Calculated properties

Q: What does r2SCAN with HSE06 band edges give for a LaPt5 contact to AlP(001) (remark: this method failed its lab check)?
A: The electron barrier is 0.84 eV and the hole barrier is 1.42 eV.